Formula, Symmetry, Method, Magnetic moment [μB per atom]
hexagonal Sc9Ge3N5, "P-62m, #189", r²SCAN, 0.00